YSc3InN5 (Imm2); r2SCAN; volume per atom: 12 A^3/atom